Simulation summary

Q: What does r2SCAN+rVV10 give for TaB(111) covered by Os(0001)?
A: The W_sep is 5.44 J/m², the metal–substrate work of adhesion W_a (not exceeding 2σ_metal) is 5.44 J/m², the Young–Dupré contact angle is 60 degrees and the interfacial distance is 1.77 Å.

Task: estimate the r2SCAN+rVV10 result for Ta2Ni(101) (I4/mcm) on La2SiO5(10-1) (P2_1/c) (remark: this method failed a lab check: work of separation).
Answer: W_sep 1.64 J/m²